{"formula": "Ra2NdTaO6", "sg": "Fm-3m, cubic", "xc": "DFT (r2SCAN)", "volume [Å³/atom]": 16}
{"formula": "CrPt2", "sg": "I4/mmm, tetragonal", "xc": "DFT (r2SCAN)", "volume [Å³/atom]": 15}
{"formula": "double perovskite Ca2CoTaO6", "xc": "r2SCAN+U", "shear modulus [GPa]": 110, "Young's modulus [GPa]": 279}
{"formula": "Zr3Si2", "sg": "P4/mbm, tetragonal", "case": "dilute Sc impurity", "xc": "DFT (r2SCAN)", "heat of solution of Sc [eV]": -0.47, "heat of solution of Sc at saturation [eV]": 0.09, "change of volume by one atom of Sc [Å³]": 0.2}